We ran r²SCAN on L12 Pt3Ga (remark: doubtful) and found that its Fermi velocity averaged over the Fermi surface is 3.684 10⁵ m/s.

We ran GGA-PBEsol on KScTi2O6 (space group Pmm2, No. 25) (at a pressure of 10 GPa) and found that its atomic volume is 11.4 Å3/atom.

We ran GGA-PBEsol on Ta2NbN3 (space group Imm2, No. 44) and found that its first-shell Nb bond distance (max.) is 2.232 Å.

When Ga7AlAs6Sb2 (space group Pm, No. 6) is calculated with GGA-PBEsol, the volumetric mass density is 5.182 g/cm3, the mean nearest-neighbour distance is 2.476 Å, the lattice parameter a is 9.747 Å, the unit-cell edge length b is 4.079 Å, the unit-cell edge length c is 9.750 Å and the angle β between the conventional lattice vectors a and c is 92.86 °.